Simulation summary

Task: estimate the transition-state theory on optB88-vdW//r²SCAN+rVV10 (no better than guessing on published processes) result for the initial uptake of MoOF4 with no inhibitor on model Mo native-oxide surface (amorphous MoO3, 4.1 OH sites/nm²) with respect to amorphous SiO2 (4.1 OH sites/nm²) (10 Pa precursor partial pressure) (remark: r2SCAN+rVV10 missed its lab check on sticking probabilities; first steps on ideal surfaces, not a film's selectivity; one patch of a glass that a learned potential made; the slab has a lower form; this approach missed its lab check on selectivity; uptake on oxidised Mo is rough).
Answer: log10 of the uptake rate on oxidised Mo over that on SiO2 at 250 °C -1.9, log10 of the uptake rate on oxidised Mo over that on SiO2 at 400 °C -1.2 and log10 of the uptake rate on oxidised Mo over that on SiO2 at 550 °C -0.7